DFT results

According to HSE06+D3, C6H4INO (No. 4) has a calculated E_g of 2.49 eV. At the DFT-HSE06 level, Cs3Rb3Bi2 (No. 156) (biaxially strained by -1.6% in the (0001) plane) shows a calculated E_g of 0.30 eV. At the WC level, Hf2CN (No. 12) (under 3 GPa) shows a calculated E_g of 0.00 eV. According to rVV10, V5CrFe4 (P4/mmm) has a calculated E_g of 0.00 eV. According to DFT-HSE06, Sc6TeO4 (No. 12) has a calculated E_g of 0.00 eV. At the DFT-PBEsol level, AgCuHgGeTe4 (No. 82) (-0.8% strain applied along the [110] axis) shows a calculated E_g of 0.00 eV. According to DFT-HSE06, Y2ScInAs4 (No. 119) has a calculated E_g of 0.00 eV. At the HSE06@PBE level, Li2SiO3 (No. 36) shows a calculated E_g of 7.06 eV. At the DFT-HSE06 level, In7GaSb5As3 (P3m1) (at 2 GPa) shows a calculated E_g of 0.00 eV. According to DFT-HSE06, SnZn4Se5 (No. 139) (under 10 GPa) has a calculated E_g of 0.00 eV. According to HSE12s, Ge4SeTe3 (No. 6) (under uniaxial strain of +1.6% in the [100] direction, other dimensions fixed) has a calculated E_g of 0.47 eV. At the HLE17 level, RbAlP (No. 12) (in the unit cell of RbInP) shows a calculated E_g of 1.00 eV.